Computed values

Tl3TcF7 in Cm was studied in HSE, where its calculated band-gap energy equals 3.85 eV.

ScInSnI6 in P312 was studied in HSE, where its calculated band-gap energy equals 2.37 eV.

Within HSE, Eu2CaAsCl3 in No. 123 is found to have a calculated band-gap energy of 0.88 eV.

Within HSE, pekovite (SrSi2B2O8) is found to have a calculated band-gap energy of 7.46 eV.

Within HSE, PrV2O9I in No. 57 (remark: 4f levels left out) is found to have a calculated band-gap energy of 3.92 eV.

Within HSE, IrTlF6 in No. 148 is found to have a calculated band-gap energy of 1.59 eV.

Within HSE, gadolinium pyrosilicate in No. 62 is found to have a calculated band-gap energy of 6.87 eV.

SnAlBa2Se5 in No. 36 was studied in r2SCAN+rVV10, where its calculated band-gap energy equals 0.00 eV.

Within HSE, UYPb2S6 in No. 146 is found to have a calculated band-gap energy of 2.18 eV.

GaCa3As3 in No. 176 was studied in HSE, where its calculated band-gap energy equals 1.76 eV.

Rh3NiY4 in No. 47 was studied in r²SCAN, where its calculated band-gap energy equals 0.00 eV.

V2U2Cs4O13 in No. 59 was studied in HSE, where its calculated band-gap energy equals 3.96 eV.

Within HSE, Ce3CmZr4O14 in R-3m is found to have a calculated band-gap energy of 3.08 eV.

Within r²SCAN, Co5VSc2B2 in No. 127 is found to have a calculated band-gap energy of 0.00 eV.

Within HSE, Ga4CaO7 in No. 15 is found to have a calculated band-gap energy of 4.48 eV.

C22H28N2O2S2 in No. 5 was studied in HSE, where its calculated band-gap energy equals 4.22 eV.

VMn2SbO6 in No. 14 was studied in HSE, where its calculated band-gap energy equals 3.13 eV.

CoBaKH6 in No. 216 was studied in HSE, where its calculated band-gap energy equals 4.29 eV.

AlFeGe in No. 131 was studied in r²SCAN, where its calculated band-gap energy equals 0.00 eV.

Within r²SCAN, MgSc3O in No. 65 is found to have a calculated band-gap energy of 0.00 eV.

Within r²SCAN, (O2)Zn2F5 in Cmmm is found to have a calculated band-gap energy of 0.00 eV.

Within HSE, Fe2CaSrO5 in No. 33 is found to have a calculated band-gap energy of 3.26 eV.

Within HSE, U3ThTl2O12 in No. 166 is found to have a calculated band-gap energy of 3.74 eV.

Within HSE, molybdenum difluoride dioxide in No. 26 is found to have a calculated band-gap energy of 4.02 eV.

Ir2SrBa3O9 in No. 164 was studied in HSE, where its calculated band-gap energy equals 0.00 eV.

RbFr4Br5 in No. 71 was studied in r2SCAN+rVV10, where its calculated band-gap energy equals 4.38 eV.

Within HSE, GaHgSCl in No. 156 is found to have a calculated band-gap energy of 1.36 eV.

Cs4CaCl6 in R-3c was studied in HSE, where its calculated band-gap energy equals 6.36 eV.

Li3Sc2NpS6 in C2/m was studied in HSE, where its calculated band-gap energy equals 1.55 eV.

CrRb3F6 in No. 225 was studied in HSE, where its calculated band-gap energy equals 6.04 eV.

La2Ni4InP3 in P-4m2 was studied in HSE, where its calculated band-gap energy equals 0.00 eV.

Within HSE, Au2Rb4AsP in No. 38 is found to have a calculated band-gap energy of 1.50 eV.